When rhombohedral Mg4Rh3Au (#166) is calculated with DFT-r2SCAN, the bulk modulus B is 122 GPa.
When cubic ThRu2 (#227) is calculated with DFT-r2SCAN, the elastic shear modulus is 12 GPa and the modulus of elasticity in tension is 35 GPa.
When MnFe2Co (I4/mmm) is calculated with DFT-r2SCAN, the mass per unit volume is 7.98 g/cm3, the decomposition energy (negative if stable) is 195 meV per atom, the cohesion energy is 4.28 eV/atom and the D(EF) is 0.53 per eV per atom.
We ran DFT-r2SCAN on ThAu2Cd (Fm-3m) and found that its mass per unit volume is 13.63 g/cm3, its decomposition energy (negative if stable) is -46 meV per atom, its cohesion energy is 4.10 eV/atom and its D(EF) is 0.47 per eV per atom.
We ran DFT-HSE06 on Sc4SiN3 (P21/m) (no spin) and found that its mean atomic volume is 13.1 Å^3/atom.
When Zr5Ir3H (P63/mcm) is calculated with DFT-r2SCAN, the mass per unit volume is 11.05 g/cm3, the cohesion energy is 6.60 eV/atom and the D(EF) is 0.664 per eV per atom.
When orthorhombic Sr5Sb2O2 (#46) is calculated with r2SCAN0, the theoretical Eg is 2.84 eV.
When tetragonal barium copper sulfide fluoride (BaCuSF) (#129) is calculated with DFT-r2SCAN, the ΔEf is -2.28 eV/atom.
We ran DFT-r2SCAN on C15 ZrFe2 and found that its mass per unit volume is 7.53 g/cm3, its decomposition energy (negative if stable) is -80 meV per atom, its cohesion energy is 5.21 eV/atom and its D(EF) is 0.60 per eV per atom. When it is measured, the density is 7614 kg/m³ (C15 Laves, polycrystal, X-ray density).
We ran DFT-r2SCAN on hexagonal Ti6SiN4 (#194) (remark: the magnetic order is undecided) and found that its net magnetization is 0.09 Bohr magnetons per atom.
We ran DFT-r2SCAN on B20 iron monosilicide and found that its mean atomic volume is 11.0 Å^3/atom.
When Fe3NiSi (R-3m) is calculated with DFT-r2SCAN, the mean atomic volume is 11.2 Å^3/atom.
When tetragonal TaCo4Al3 (#139) is calculated with DFT-r2SCAN, the mean atomic volume is 12.2 Å^3/atom.
We ran r2SCAN+U on rhombohedral Fe3O2(O2)3 (#166) and found that its mass per unit volume is 4.12 g/cm3, its decomposition energy (negative if stable) is 257 meV per atom and its D(EF) is 0.06 per eV per atom.
We ran DFT-r2SCAN on tetragonal YAg4Al2 (#139) and found that its mass per unit volume is 7.46 g/cm3, its decomposition energy (negative if stable) is 38 meV per atom, its cohesion energy is 3.51 eV/atom and its D(EF) is 0.38 per eV per atom.
We ran DFT-r2SCAN on the (100) surface of monoclinic Mn4Al3 (#12) and found that its workfunction is 4.16 eV.